Within DFT-HSE06, HgGeF₆ (space group R3̄) (remark: without LO-TO splitting) is found to have a highest optical phonon frequency at Γ of 644 1/cm.
Within DFT-HSE06, Zn₂HfO₄ (space group Fd3̄m) is found to have a theoretical lowest direct band-gap energy E_dir of 4.408 eV.